DFT results

Compound; Case; Theory; Remark; Transition level above valence band of amorphous Si3N4 (0/-1) [eV]
arsenic substituting for a threefold-coordinated silicon atom bonded to three nitrogen atoms close to the interface of SiO₂ on Si₃N₄; z = 2.0 Å into amorphous Si₃N₄, with z = 0 at interface 1; r²SCAN; "one site in one model; one charge is only metastable; the glass itself may hold the carrier; the same calculation in HSE06 missed its lab check"; 3.76